Simulation summary

Formula; Symmetry; experiment; Functional; ε(0)
LiNbO3-type ZnSnO3; R3c, no. 161; -; DFT-r2SCAN; 16
half-Heusler ErNiSb; -; -; DFT-r2SCAN; 20
CsVP2S7; C2, no. 5; -; r²SCAN and HSE06; 10
Cu2FeSiSe4; I-42m; -; r²SCAN and PBEsol+U; 12
Y2ScCrS6; P21/c; -; r²SCAN and PBEsol+U; 20
Ag2ScInO4; P-3m1, no. 164; -; DFT-r2SCAN; 10
Y6ZnGe2S14; P3, no. 143; -; DFT-r2SCAN; 17
BaBi6O4(PO4)4; P-1, no. 2; -; DFT-r2SCAN; 38
Ag2HgGeSeS3; Cm, no. 8; -; DFT-r2SCAN; 15
GaRhO3; R-3, no. 148; -; DFT-r2SCAN; 13
SrSiO3; P-1; SrSiO3 (C2/c): static permittivity 7 (approximate value); DFT-r2SCAN; 8
SnBrCl; Pnma, no. 62; -; r²SCAN and r²SCAN+rVV10; 40
CsBO2; R-3c, no. 167; -; DFT-r2SCAN; 8
Mg3Al14O24; Cm, no. 8; -; DFT-r2SCAN; 8
Ba2NiIrO6; Fm-3m, no. 225; -; r²SCAN+U and HSE06; 19
RbCu2VS4; Ama2; -; DFT-r2SCAN; 8